Simulation summary

Calculations on the (112) surface of DyPt₂Si₂ (P4/nmm) with r2SCAN yield an E$_{vac}$ − E$_F$ of 4.3 eV. Calculations on Ta$_6$SiC$_3$ (P2$_1$/m) with r2SCAN yield a K$_0$ of 265 GPa.